Crystal, Case, Method, Remark, Result
clean W(110), "Mo(CO)6 adsorbed on a full inhibitor layer of trimethoxy(propyl)silane (bound by Si(nPr)(OMe)3 → SiC5H13O2* + CH2O* + ½ H2; 2.0 per nm²), 1.48 nm² cell", rev-vdW-DF2//r2SCAN+rVV10, not checked against measurements, E_ads of the molecule (negative = bound) -0.56 eV
β-trisilicon tetranitride, "Ge_Si–Oᵢ center, charge -1, spin 1/2, about C1 symmetry, nucleus: Si with 4 N at 1.71 to 1.74 Å, 2.84 Å from the atom with the most spin", r2SCAN on HSE06 geometries, this charge is never the stable one; the isotropic part lacks core polarization, ²⁹Si a_iso 3.16 MHz; anisotropic ²⁹Si hyperfine constant b (A∥ = a + 2b) -0.90 MHz
non-crystalline SiO₂ with 4.1 surface OH groups per square nanometer, "tricarbonyl(trimethylenemethane)ruthenium adsorbed on a full inhibitor layer of CF3COOH (bound by CF3COOH + OH* → C2O2F3* + H2O; 3.4 per nm²), 1.45 nm² cell", optB88-vdW//r2SCAN+rVV10, not checked against measurements; one patch of a glass that a learned potential made; the slab has a lower form, E_ads of the molecule (negative = bound) -0.77 eV
"aqueous conversion of [W(OH)2(H2O)4]²⁺ (octahedral, triplet) to [WO(H2O)5]²⁺ (octahedral, singlet)", balanced by liquid water, LC-ωPBE-D3(BJ)/SMD//B3LYP-D4 with no outer waters, not checked against measurements, ΔG°(25 °C) 10.1 kJ mol⁻¹
molybdenum (110) surface with an ordered (2×1) oxygen adlayer in three-fold hollows at half-monolayer coverage, "reaction aniline → NHPh* + H* (by N-H scission, with the H going to the surface's O), 1.12 nm² cell, gas at 10 Pa", transition-state theory on r2SCAN+rVV10, this method missed its lab check on sticking probabilities; with estimated vibrations, log10(ν / s⁻¹) of the reaction out of the adsorbed state at 250 °C 12.7; log10 of the forward rate constant from the adsorbed state (s⁻¹) at 250 °C 6.0
amorphous indium zinc oxide with an atomic In:Zn ratio of 1:2, "O atom (bonded to 1 In and 3 Zn at 1.95 to 2.13 Å), defect-free, quenched sample 1", r2SCAN with semicore states, such values missed their lab check; a learned potential made the glass, electric quadrupole coupling constant C_Q of the O-17 nucleus 2.08 MHz
pristine p(2×2)-reconstructed Si(100) with buckled dimers, "C atom (bonded to H, 2 C and Co; one of 4 alike) of intact adsorbed CoCp(CO)2, coverage 0.85 per nm²", HSE06 ΔSCF on r2SCAN+rVV10 geometries, "not checked against measurements; partly dissociated, with a bond stretched by over 18%; less sure, as electrons probably drifted into a level that the hole pulls down", "core-level C 1s binding-energy shift (relative to C bonded to H, 2 C and Co in gaseous CoCp(CO)2) -1.20 eV"
amorphous InGaZnO4 of low density (4.75 g/cm³), "Zn atom (bonded to 4 O; 3.91 Å from the defect) at an O vacancy (charge 0; the missing O was bonded to 2 In, 1 Ga and 1 Zn; nearest metals Ga at 2.0 Å, Zn at 2.5 Å, In at 2.6 Å, In at 2.9 Å and Zn at 3.3 Å)", r²SCAN, such values missed their lab check; a learned potential made the glass, ⁶⁷Zn C_Q 23.0 MHz; asymmetry parameter η of the electric field gradient tensor 0.88
wurtzite AlN with Lu on 16.7% of the cation sites, "stress-free, one quasi-random Al40Lu8N48 cell, single domain", PBEsol, not checked against measurements, elastic stiffness C11 314 GPa; elastic stiffness C12 138 GPa; elastic stiffness C13 120 GPa; elastic stiffness C33 266 GPa; elastic stiffness C44 95 GPa
"gaseous InC9F6H16NO2, the monomer of In2(C7H10F6NO2)2(Me)4 (C7H10F6NO2 has SMILES COCCNCC([O-])(C(F)(F)F)C(F)(F)F)", "from the crystal with space group P21/c, 2 formula units per primitive cell", rev-vdW-DF2, -, dipole moment 8.80 D; lowest harmonic vibrational frequency 17 1/cm
"AlN(10-10), with one NH2 on each top Al and one H on each top N, after replacing 2.2 NH2 per nm² by Cl", "reaction NH2(surface) + HCl(g) → Cl(surface) + NH3(g), 0.93 nm² cell", HSE06//r2SCAN+rVV10, not checked against measurements, mean reaction energy between zero coverage and this coverage -1.04 eV; average ΔE of reaction over the coverage range from 1.1 per nm² to the present coverage -1.04 eV
non-crystalline In–Ga–Zn oxide with [In]:[Ga]:[Zn] = 1:1:4, "Ga atom (bonded to 4 O; 3.67 Å from the defect) at an O vacancy (charge +2; the missing O was bonded to 2 In and 2 Zn; nearest metals Zn at 2.4 Å, In at 2.4 Å, In at 2.4 Å, Zn at 2.9 Å and Zn at 3.4 Å)", r²SCAN, "not checked against measurements; a learned potential made the glass; without the cell's charged background, about 0.2 eV higher per unit of positive charge; with the core hole its sign may differ", initial-state Ga 1s core-level binding energy shift relative to the Ga average in the defect-free film -0.06 eV; change in the atom's initial-state Ga 1s binding energy on introducing the defect 0.14 eV